{"formula": "α-SnO", "sg": "P4/nmm", "case": "B on Sn's site, with the pure elements as reservoirs", "xc": "HSE06", "remark": "an unsure finite-size correction; not checked against measurements", "formation energy with Fermi level in mid gap [eV]": -0.85, "most stable charge with Fermi level in mid gap [e]": 1, "formation energy with Fermi level at valence band top (charge +1) [eV]": -1.02}
{"formula": "AlCl2F adsorbed on Al-terminated Al3Ta(110)", "xc": "rev-vdW-DF2", "zero-point energy change on adsorption [eV]": 0.01, "net Bader charge on the adsorbate [e]": -0.97, "work function change on adsorption (one adsorbate per 1.4 nm²) [eV]": 0.50, "highest harmonic wavenumber of the adsorbate [cm-1]": 473}
{"formula": "two-Al-backed O dangling-bond trap near the amorphous Al2O3/single-layer MoS2 interface", "case": "1.2 Å into the amorphous Al2O3 from interface 1, Fermi level at the VBM of monolayer MoS2, against H2 molecules", "xc": "HISS", "remark": "one site in one model; not checked against measurements", "formation energy from the H-passivated site (charge 0) [eV]": 3.37, "formation energy from the H-passivated site (charge -1) [eV]": 3.72}
{"formula": "platinum silicide (Pt2Si3)", "sg": "P6_3/mmc, #194", "case": "r2SCAN-optimized geometry", "xc": "r2SCAN", "mean Fermi velocity [×10⁵ m/s]": 9.93}